Calculated properties

Ba4Pt3O9 (P1); r²SCAN; avg. Bader charge (Ba): 1.58 e; avg. Bader charge (Pt): 1.21 e; avg. Bader charge (O): -1.11 e
lithium manganese fluoride (LiMn<sub>3</sub>F<sub>7</sub>) (No. 63); r2SCAN+U; m<sub>h</sub>* along c: 4.4 mₑ
CaAl2Si2-type BaMg2As2 (P-3m1); r2SCAN+rVV10; CBM effective mass: 0.40 mₑ
Ba<sub>4</sub>SrIr intermetallic (No. 15); r²SCAN; mean Ba Bader volume: 47.3 Å^3; mean Sr Bader volume: 82.0 Å^3; mean Ir Bader volume: 47.6 Å^3
silver copper sulfide (Ag<sub>3</sub>CuS<sub>2</sub>) (No. 88); r²SCAN; energy above hull (E<sub>hull</sub>): 13 meV atom⁻¹; cohesive energy per atom: 3.22 eV atom⁻¹; D<sub>calc</sub>: 6.49 g/cm³; vs expt.: Ag3CuS2 (jalpaite, I41/amd): density = 6.82 g/cm³
Mg3In3Sn (P63/m); r²SCAN; interband part of Im ε(ω) at a photon energy of 3 eV: 4.1; interband part of Im ε(ω) at a photon energy of 5 eV: 1.0
manganese tantalum telluride (MnTaTe<sub>2</sub>) (No. 64); r2SCAN+rVV10; density of states at the Fermi level with spin-orbit coupling: 0.30 per eV per atom
calcium cobalt rhodium nitride (Ca<sub>2</sub>CoRhN<sub>2</sub>) (No. 47); r²SCAN; K<sub>0</sub>: 112 GPa
Zr<sub>2</sub>NiZn<sub>6</sub> intermetallic (No. 164); r²SCAN; elastic stiffness constant C<sub>11</sub>: 191 GPa; elastic stiffness constant C<sub>12</sub>: 68.6 GPa; elastic stiffness constant C<sub>13</sub>: 100 GPa; elastic stiffness constant C<sub>33</sub>: 151 GPa; elastic stiffness constant C<sub>44</sub>: 51.8 GPa; elastic stiffness constant C<sub>14</sub>: 28.2 GPa
gold silver antimonide (Au<sub>2</sub>AgSb) (No. 47); r²SCAN; ΔH<sub>f</sub>: 0.00 eV atom⁻¹
MnPd<sub>4</sub>Al intermetallic (No. 12); r²SCAN; Mn-site V<sub>zz</sub>: 0.50 ×10²¹ V/m²; manganese electric field gradient (EFG) asymmetry parameter: 0.78; Mn quadrupolar coupling magnitude: 3.96 MHz; position of the highest-frequency peak in the manganese NQR spectrum: 1.08 MHz; Al-site V<sub>zz</sub>: -0.46 ×10²¹ V/m²; aluminum electric field gradient (EFG) asymmetry parameter: 0.93
Sr2NiZn6 (P-3m1); r²SCAN; real part ε<sub>1</sub> of the complex permittivity for 633 nm light: -14; absorptive part ε<sub>2</sub> of the complex permittivity for 633 nm light: 16
Y<sub>2</sub>RhPtAl<sub>4</sub> intermetallic (No. 38); r²SCAN (remark: metallic, and in good metals electrons carry most of the heat); B/G ratio: 1.95; longitudinal sound velocity: 5.11 km/s; shear-wave speed c<sub>s</sub>: 2.82 km/s; average sound velocity: 3.14 km/s; Θ<sub>D</sub>: 351 K; κ<sub>min</sub>: 0.84 W/mK
C<sub>5</sub>H<sub>4</sub>N<sub>2</sub>O<sub>5</sub>Pb (No. 14); r2SCAN+rVV10; mean Pb Bader volume: 22.3 Å^3; mean C Bader volume: 6.2 Å^3; mean O Bader volume: 15.6 Å^3; mean N Bader volume: 13.4 Å^3; mean H Bader volume: 2.9 Å^3
Ag<sub>3</sub>IBr<sub>2</sub> (No. 44); r2SCAN+rVV10; mean Ag Bader volume: 25.0 Å^3; mean I Bader volume: 43.0 Å^3; mean Br Bader volume: 34.4 Å^3
rubidium copper vanadium telluride (RbCuVTe<sub>3</sub>) (No. 11); r2SCAN+rVV10; Cu quadrupolar coupling magnitude: 6.16 MHz; position of the highest-frequency peak in the copper NQR spectrum: 3.19 MHz; V-site V<sub>zz</sub>: -4.79 ×10²¹ V/m²; vanadium electric field gradient (EFG) asymmetry parameter: 0.49; V quadrupolar coupling magnitude: 6.02 MHz; position of the highest-frequency peak in the vanadium NQR spectrum: 1.26 MHz
copper gallium zirconium telluride (CuGaZrTe<sub>3</sub>) (No. 11); r2SCAN+rVV10; elastic stiffness constant C<sub>11</sub>: 48.6 GPa; elastic stiffness constant C<sub>12</sub>: 19.9 GPa; elastic stiffness constant C<sub>13</sub>: 34.0 GPa; elastic stiffness constant C<sub>22</sub>: 77.1 GPa; elastic stiffness constant C<sub>23</sub>: 17.7 GPa; elastic stiffness constant C<sub>33</sub>: 56.2 GPa
MgAgGa4 (F-43m); r²SCAN; DOS(E<sub>F</sub>): 0.33 per eV per atom
BaPdPtGa<sub>3</sub> intermetallic (No. 63); r²SCAN; ħω_p (intraband, unscreened): 2.89 eV; lowest of the three principal unscreened plasma energies: 2.36 eV; lowest plasmon energy: 10.68 eV; solar energy absorption of an opaque layer: 44 %; daylight transmission at 10 nm thickness: 24 %; hyperbolic spectral bandwidth Δ(ħω): 0.00 eV
cesium magnesium uranium sulfide (Cs<sub>2</sub>MgU<sub>2</sub>S<sub>6</sub>) (No. 12); r2SCAN+rVV10; density of states at the Fermi level with spin-orbit coupling: 0.22 per eV per atom
Hf<sub>4</sub>ZrRu<sub>5</sub> intermetallic (No. 123); r²SCAN; Hf 5d PDOS at E<sub>F</sub> (states/eV/Hf atom): 0.16; Zr 4d PDOS at E<sub>F</sub> (states/eV/Zr atom): 0.22; Ru 4d PDOS at E<sub>F</sub> (states/eV/Ru atom): 0.11
HfVMn2 (Fm-3m); r²SCAN; cell volume per atom: 15.6 Å³/atom
sodium yttrium scandium telluride (Na<sub>3</sub>YSc<sub>2</sub>Te<sub>6</sub>) (No. 12); r2SCAN+rVV10; effective mass of holes in the a direction: 0.32 mₑ; m*<sub>h</sub>,b: 0.32 mₑ; effective hole mass along the ab-plane normal: 2.9 mₑ
La<sub>12</sub>InSn<sub>3</sub> intermetallic (No. 123); r²SCAN; magnetic polarization J: 0.077 T; spin polarization ratio at the Fermi level: -3 %
MnCo (Cmmm); r²SCAN; K<sub>0</sub>: 152 GPa
yttrium phosphide (Y<sub>7</sub>P<sub>3</sub>) (No. 186); r²SCAN; T<sub>Curie</sub>: 39 K; molecular-field ordering temperature: 83 K; Curie–Weiss temperature: 83 K; bandwidth of the spin-wave dispersion: 167 meV
cerium yttrium thorium sulfide (Ce<sub>3</sub>Y<sub>2</sub>ThS<sub>6</sub>) (No. 12); r²SCAN; Ce 5d PDOS at E<sub>F</sub> (states/eV/Ce atom): 0.72; Ce 4f PDOS at E<sub>F</sub> (states/eV/Ce atom): 0.92; Y 4d PDOS at E<sub>F</sub> (states/eV/Y atom): 0.65; Th 6d PDOS at E<sub>F</sub> (states/eV/Th atom): 0.71; Th 5f PDOS at E<sub>F</sub> (states/eV/Th atom): 0.52; S 3p PDOS at E<sub>F</sub> (states/eV/S atom): 0.053
CeK2CsI6 (R3); r2SCAN+U; magnetic polarization J: 0.022 T
Zn<sub>3</sub>Al intermetallic (No. 47); r²SCAN; interband part of Im ε(ω) at a photon energy of 0.5 eV: 117; interband part of Im ε(ω) at a photon energy of 0.75 eV: 48; interband part of Im ε(ω) at a photon energy of 1 eV: 25; interband part of Im ε(ω) at a photon energy of 1.25 eV: 11; interband part of Im ε(ω) at a photon energy of 1.5 eV: 6.3; interband part of Im ε(ω) at a photon energy of 2 eV: 8.2
lanthanum iridium phosphide (LaIr<sub>3</sub>P) (No. 107); r²SCAN; hyperbolic spectral bandwidth Δ(ħω): 0.00 eV; average interband ε₂ between 800 and 2500 nm: 41
KBi(C<sub>2</sub>O<sub>4</sub>)<sub>2</sub>·5H<sub>2</sub>O (No. 43); r2SCAN+rVV10; n-type DOS effective mass: 7.9 mₑ; effective density of states in the conduction band at 300 K: 5.6e+20 per cm³; spacing of the two lowest CBs: 0.01 eV; hole effective mass: 2.8 mₑ; hole density-of-states effective mass: 3.1 mₑ; effective density of states for holes at T = 300 K: 1.4e+20 per cm³
Ru5Si3 (P63/mcm); r²SCAN; interband part of Im ε(ω) at a photon energy of 3 eV: 14; interband part of Im ε(ω) at a photon energy of 5 eV: 8.4